{"formula": "chlorine-passivated Si0.5Ge0.5(100)-2×1 surface (one Cl on each dimer atom)", "case": "C atom (in C6H16NSi; bonded to H, N and 2 C; one of 2 alike) of reacted SiH3(NiPr2) (split into C6H16ClNSi (with Cl from the slab, with no bond to the surface) and H (on Ge)), θ = 0.82 nm⁻²", "xc": "r2SCAN+rVV10", "remark": "one random arrangement of the alloy; other products may be lower", "carbon–hydrogen bond length [Å]": 1.10, "carbon–nitrogen bond length [Å]": 1.48, "bond length d(C-C) [Å]": 1.53, "Δz above the uppermost heavy atom of the adsorbate-free surface [Å]": 3.8}
{"formula": "a 6-atom Ni cluster on Si(111), with one CH3 on each top Si atom", "case": "lowest form found, unreacted with the surface", "xc": "HSE06+D3(BJ)//r2SCAN+rVV10", "remark": "the same calculation in r2SCAN+rVV10 missed its lab check; may include a change of the surface itself; an atom lies within the surface; the lowest form lies wholly beneath the top layer; a much lower form may have been missed; a larger cell may hold a lower, longer shape; the flat form isn't level", "mean adsorption energy per atom relative to free atoms (positive = exothermic) [eV]": 3.50}
{"formula": "reaction Mo((CH3)3CN)2(N(CH3)2)2(NH3)* → Mo((CH3)3CN)2(N(CH3)2)2(NH2)* + H* on Mo/N-terminated β-Mo2N(001)", "xc": "rev-vdW-DF2", "remark": "a much lower path may exist", "transition-state N–H bond length for the bond being broken [Å]": 1.33, "magnitude of the imaginary vibrational wavenumber at the saddle point, slab kept rigid [cm⁻¹]": 1201, "net QTAIM charge on the adsorbate in the transition state [e]": -0.90, "E_ZPE(TS) − E_ZPE(IS) [eV]": -0.19}
{"formula": "alpha-Al2O3", "sg": "R-3c", "case": "Cr on Al's site, charge -1, spin 2, about C1 symmetry, nucleus: Al with 6 O at 1.85 to 1.99 Å, 3.47 Å from the atom with the most spin", "xc": "PBEsol on HSE06 geometries", "remark": "the isotropic part lacks core polarization", "isotropic component of the aluminum-27 hyperfine interaction [MHz]": 3.94, "²⁷Al anisotropic hyperfine constant b (A∥ = a + 2b) [MHz]": 0.58}
{"formula": "p-OSG (SiCOH) with 2 CH3 per 3 Si (cell composition Si27C18O45H54)", "case": "reaction Si-O + CH3OH → Si-OCH3 + H-O of one molecule with one Si-O bond, in the product formed at one typical bond 1.62 Å long, which had 3 O and 1 C around the attacked silicon and 2 Si around the outgoing oxygen at 150° to the bond", "xc": "r2SCAN+rVV10", "remark": "the glass is a bond-switching model", "internuclear distance r between the attacked silicon and the leaving oxygen [Å]": 3.31, "distance of the molecule's oxygen atom from the attacked silicon atom [Å]": 1.65, "d(O_molecule–H_transferred) [Å]": 1.60, "distance between the leaving O and the transferred H [Å]": 0.98}
{"formula": "β-Si3N4(0001) with 6.0 NH2 and 6.0 NH per nm²", "case": "band of the antisymmetric N-H stretch of weakly hydrogen-bonded NH2 bonded to Hf and Si (one mode per cell) at the reacting site after the step N-Hf(NH2)(NEtMe)2* + NH3 → N-Hf(NH2)2(NEtMe)* + HNEtMe (earlier: Hf(NEtMe)4 binds at N-H and loses NEtMe as HNEtMe, then NH3 replaces the grafted group's NEtMe with NH2, releasing HNEtMe), 1.5 nm² cell", "xc": "rev-vdW-DF2", "remark": "not checked against measurements; the product may have lower forms", "IR intensity per cell with the field normal to the surface [km/mol]": 0.3}
{"formula": "hexagonal lanthanum oxide", "case": "hafnium–yttrium defect pair (Hf_La–Y_La), charge 0, spin 1/2, about C1 symmetry, nucleus: La with 7 O at 2.37 to 3.14 Å, with the most spin", "xc": "DFT-HSE06", "remark": "the isotropic part lacks core polarization", "eigenvalue of the ¹³⁹La hyperfine interaction tensor with the smallest absolute value [MHz]": 48.0, "middle eigenvalue of the ¹³⁹La hyperfine interaction tensor (ordered by absolute value) [MHz]": 48.7, "principal ¹³⁹La hyperfine coupling of largest magnitude [MHz]": 71.6}
{"formula": "amorphous oxide of In and Ga in the atomic ratio 3:1", "case": "In atom (bonded to 6 O at 2.13 to 2.35 Å), quenched structure 8, no defects", "xc": "HSE06 on r2SCAN geometries", "remark": "such values missed their lab check, which had only other elements; a learned potential made the glass", "QCC C_Q for In-115 [MHz]": 151}